At the DFT (PBEsol) level, rhombohedral ZnHgSSe in R3m ((0001) in-plane biaxial strain of +1%) shows a V/N of 24 A^3/atom.
According to DFT (PBEsol), cubic NaBaCeNbO6 in F-43m has a density ρ of 5.478 g/cm3, a mean nearest-neighbour distance of 2.204 Å, a lattice parameter a of 8.403 Å and an average nearest-neighbor distance at the 6-coordinate Nb site of 1.981 Å.
According to DFT-LDA, cubic GaB3P4 in P-43m has a hole effective mass mh* harmonically averaged over directions of 0.244 mₑ.
At the DFT (PBEsol) level, pyrite-type SiP2 in Pa-3 shows a compression modulus of 120 GPa. As measured, SiP2 (phase not stated) has a bulk modulus of 128.4 GPa (298 K).